First-principles data

[LAK on r²SCAN geometries] amorphous Ga-Zn mixed oxide with a molar Ga-to-Zn ratio of 1:5, Zn atom (bonded to 4 O; 3.59 Å from the defect) at interstitial H (charge -1; as H on metal; nearest metals Zn at 1.7 Å, Zn at 1.7 Å, Zn at 2.2 Å, Zn at 2.8 Å and Zn at 3.4 Å) (remark: such values missed their lab check; a learned potential made the glass; usually not the lowest form at this charge; the sign means little, as η is near 1): ⁶⁷Zn quadrupole coupling constant (C_Q) = -7.3 MHz